* HF attack at the F$_{2}$Si site of the hydrogen-terminated Si$_{2}$O$_{2}$ ring: CCSD(T) at the basis limit reaction barrier 0.511 eV, energy of reaction (Δ$_{r}$E) -1.732 eV
* combined attack of HF and H$_{2}$O on F(H$_{3}$SiO)$_{2}$Si–OSiH$_{3}$: CCSD(T) at the basis limit reaction barrier 0.250 eV, energy of reaction (Δ$_{r}$E) -0.124 eV